DFT results

Formula	Space group	Functional	Result
Y$_7$Co$_2$Bi$_2$	Imm2	r²SCAN	electrons per atom (filled shells, Bi 6p) 3.8; band centre from the Fermi level (filled shells, Bi 6p) -2.70 eV
C$_{10}$H$_{28}$Cl$_4$P$_4$Si	P$\bar{1}$	r2SCAN+rVV10	electrons per atom (filled shells, Si 3p) 2.2; electrons per atom (filled shells, C 2p) 3.6; band centre from the valence band top (filled shells, C 2p) -4.79 eV; electrons per atom (filled shells, P 3p) 2.9; electrons per atom (filled shells, H 1s) 0.6; band centre from the valence band top (filled shells, H 1s) -4.95 eV
RbNbS3	Cmc21	r2SCAN+rVV10	electrons per atom (filled shells, Rb 4p) 6.0; band centre from the valence band top (filled shells, Rb 4p) -10.13 eV; electrons per atom (filled shells, Nb 4d) 3.8; electrons per atom (filled shells, S 3p) 4.6; band centre from the valence band top (filled shells, S 3p) -2.17 eV
Tl$_2$PbGeS$_4$	P2$_1$/c	r2SCAN+rVV10	electrons per atom (filled shells, Tl 6s) 1.9; band centre from the valence band top (filled shells, Tl 6s) -4.05 eV; electrons per atom (filled shells, Tl 6p) 0.9; electrons per atom (filled shells, Pb 6s) 1.9; band centre from the valence band top (filled shells, Pb 6s) -6.73 eV; electrons per atom (filled shells, Pb 6p) 1.5
PbBi$_6$Te$_{10}$	R$\bar{3}$m	r2SCAN+rVV10	electrons per atom (filled shells, Pb 6s) 1.9; band centre from the valence band top (filled shells, Pb 6s) -7.73 eV; electrons per atom (filled shells, Pb 6p) 1.8; electrons per atom (filled shells, Bi 6s) 2.0; band centre from the valence band top (filled shells, Bi 6s) -10.88 eV; electrons per atom (filled shells, Bi 6p) 2.6
Am(HF)(BF$_4$)$_2$F	P2$_1$/m	r²SCAN	electrons per atom (filled shells, H 1s) 0.3; band centre from the valence band top (filled shells, H 1s) -8.86 eV; electrons per atom (filled shells, F 2p) 5.5; band centre from the valence band top (filled shells, F 2p) -5.18 eV
Mg$_3$Mo$_2$O$_8$(SeO$_3$)	P$\bar{1}$	r²SCAN	electrons per atom (filled shells, Mo 4d) 3.4; band centre from the valence band top (filled shells, Mo 4d) -4.52 eV; electrons per atom (filled shells, Se 4p) 2.1; band centre from the valence band top (filled shells, Se 4p) -4.46 eV; electrons per atom (filled shells, O 2p) 4.9; band centre from the valence band top (filled shells, O 2p) -2.68 eV
MnNi$_5$S	P4/mmm	r²SCAN	electrons per atom (filled shells, Mn 3d) 5.6; band centre from the Fermi level (filled shells, Mn 3d) -2.74 eV; electrons per atom (filled shells, Ni 3d) 8.9; band centre from the Fermi level (filled shells, Ni 3d) -2.20 eV; electrons per atom (filled shells, S 3p) 4.6; band centre from the Fermi level (filled shells, S 3p) -7.26 eV
Cs2Ho2PuSe6	C2/m	r2SCAN+rVV10	electrons per atom (filled shells, Se 4p) 4.7; band centre from the valence band top (filled shells, Se 4p) -1.63 eV
BaPt$_2$Al	R$\bar{3}$m	r²SCAN	electrons per atom (filled shells, Ba 5p) 6.0; band centre from the Fermi level (filled shells, Ba 5p) -13.39 eV; electrons per atom (filled shells, Pt 5d) 9.2; band centre from the Fermi level (filled shells, Pt 5d) -3.08 eV; electrons per atom (filled shells, Al 3p) 2.2; band centre from the Fermi level (filled shells, Al 3p) -3.50 eV
Hf2NbIn	P4/mmm	r²SCAN	electrons per atom (filled shells, Hf 5d) 3.0; band centre from the Fermi level (filled shells, Hf 5d) -1.50 eV; electrons per atom (filled shells, Nb 4d) 4.4; band centre from the Fermi level (filled shells, Nb 4d) -1.26 eV; electrons per atom (filled shells, In 5s) 1.1; band centre from the Fermi level (filled shells, In 5s) -6.03 eV
BiInWO$_6$	P$\bar{3}$1c	r²SCAN	electrons per atom (filled shells, In 5p) 0.7; band centre from the valence band top (filled shells, In 5p) -4.21 eV; electrons per atom (filled shells, W 5d) 3.0; band centre from the valence band top (filled shells, W 5d) -5.06 eV; electrons per atom (filled shells, O 2p) 4.9; band centre from the valence band top (filled shells, O 2p) -3.15 eV
Mg$_3$Zr$_5$	Pmm2	r²SCAN	electrons per atom (filled shells, Zr 4d) 3.2; band centre from the Fermi level (filled shells, Zr 4d) -1.42 eV
Y4GaBi	C2/c	r²SCAN	electrons per atom (filled shells, Y 4d) 2.0; band centre from the Fermi level (filled shells, Y 4d) -1.53 eV; electrons per atom (filled shells, Ga 4s) 1.1; band centre from the Fermi level (filled shells, Ga 4s) -6.30 eV; electrons per atom (filled shells, Ga 4p) 2.5; band centre from the Fermi level (filled shells, Ga 4p) -1.79 eV
ScSnF$_5$	C2/c	r²SCAN	electrons per atom (filled shells, F 2p) 5.6; band centre from the valence band top (filled shells, F 2p) -3.83 eV
Y2Ni6B	Fm-3m	r²SCAN	electrons per atom (filled shells, Y 4d) 2.4; band centre from the Fermi level (filled shells, Y 4d) -3.15 eV; electrons per atom (filled shells, Ni 3d) 8.9; band centre from the Fermi level (filled shells, Ni 3d) -2.21 eV; electrons per atom (filled shells, B 2p) 2.9; band centre from the Fermi level (filled shells, B 2p) -4.31 eV